{"formula": "Si3H3(NH2)NCl5", "sg": "P1", "xc": "r2SCAN+D4", "energy of formation [eV/atom]": -0.88}
{"formula": "TlCdAc", "sg": "P6₃mc", "xc": "DFT-PBE", "energy of formation [eV/atom]": -0.38}